Within CCSD(T)//ωB97X-D3(BJ), the gas-phase dissociation OtBu → Me2CO + CH3 (parent molecule: tert-butoxyl radical) (remark: not checked against measurements) is found to have a bond cleavage energy at 0 K of 0.07 eV.
Within CCSD(T)//ωB97X-D3(BJ), the gas-phase dissociation GaI3 → GaI2 + I (remark: not checked against measurements) is found to have a bond cleavage energy at 0 K of 2.77 eV.
the gas-phase dissociation BEt2Cl → BEtCl + C2H5 was studied in ωB97M-V//ωB97X-D3(BJ) (remark: not checked against measurements), where its bond cleavage energy at 0 K equals 4.40 eV.
Within B2GP-PLYP-D3(BJ)//ωB97X-D3(BJ), the gas-phase dissociation BCl(NEtMe) → BCl + NEtMe (remark: not checked against measurements) is found to have a bond cleavage energy at 0 K of 3.76 eV.
the gas-phase dissociation BF2(OH) → BF2 + OH was studied in r2SCAN-D4//ωB97X-D3(BJ) (remark: not checked against measurements), where its bond cleavage energy at 0 K equals 6.19 eV.
the gas-phase dissociation SeH(OMe) → Se(OMe) + H was studied in ωB97M-V//ωB97X-D3(BJ) (remark: not checked against measurements), where its bond cleavage energy at 0 K equals 2.92 eV.
the gas-phase dissociation Ti(NMe2)2(OH) → Ti(NMe2)2 + OH was studied in B2GP-PLYP-D3(BJ)//ωB97X-D3(BJ) (remark: not checked against measurements), where its bond cleavage energy at 0 K equals 5.31 eV.
the reaction CClBr₂I(g) → CClBr₂(g) + I(g) was studied in PBE0-D3(BJ)//ωB97X-D3(BJ) (remark: not checked against measurements), where its bond cleavage energy at 0 K equals 1.54 eV.
Within r2SCAN-D4//ωB97X-D3(BJ), the gas-phase dissociation YCl2(NEtMe) → YCl2 + NEtMe (remark: not checked against measurements) is found to have a bond cleavage energy at 0 K of 3.60 eV.
Within CCSD(T)//ωB97X-D3(BJ), the gas-phase dissociation GaMe(NCO) → GaMe + NCO (remark: not checked against measurements) is found to have a bond cleavage energy at 0 K of 2.87 eV.
the reaction TiBr₂(g) → TiBr(g) + Br(g) was studied in ωB97M-V//ωB97X-D3(BJ) (remark: not checked against measurements), where its bond cleavage energy at 0 K equals 4.29 eV.
the reaction SeOF(g) → SeF(g) + O(g) was studied in CCSD(T)//ωB97X-D3(BJ) (remark: not checked against measurements), where its bond cleavage energy at 0 K equals 4.34 eV.
Within r2SCAN-D4//ωB97X-D3(BJ), the reaction GeH₃(CF₃)(g) → GeH₂(CF₃)(g) + H(g) (remark: not checked against measurements) is found to have a bond cleavage energy at 0 K of 3.50 eV.
the reaction MoOCl(g) → MoO(g) + Cl(g) was studied in r2SCAN-D4//ωB97X-D3(BJ) (remark: not checked against measurements), where its bond cleavage energy at 0 K equals 4.72 eV.
Within r2SCAN-D4//ωB97X-D3(BJ), the gas-phase dissociation InMe2(acac) → InMe(acac) + CH3 (acac: acetylacetonato) (remark: not checked against measurements) is found to have a bond cleavage energy at 0 K of 2.52 eV.
the gas-phase dissociation ZnCl(NMe2) → Zn(NMe2) + Cl was studied in r2SCAN-D4//ωB97X-D3(BJ) (remark: not checked against measurements), where its bond cleavage energy at 0 K equals 4.53 eV.